Simulation summary

reaction Al(acac)Cl* → Al(acac)* + Cl* on Al/Cu-terminated η2-CuAl(001) (axes b < c < a), acac: acetylacetonate; rev-vdW-DF2 (remark: this method puts whole depositions too far uphill); reaction energy (each species adsorbed separately): 0.55 eV
amorphous In-Ga-Zn oxide (In:Ga:Zn = 1:4:1), O atom (bonded to 2 Ga and 1 Zn; 3.42 Å from the defect) at an O vacancy holding two H (charge 0; as two H on metals; the missing O was bonded to 2 Ga and 1 Zn; nearest metals Ga at 1.8 Å, Ga at 2.4 Å, Zn at 2.6 Å, Ga at 3.0 Å and Ga at 3.6 Å); HSE06 on r²SCAN geometries (remark: such values missed their lab check; a learned potential made the glass; includes a lasting rearrangement of the glass); quadrupole coupling C_Q of ¹⁷O: 5.18 MHz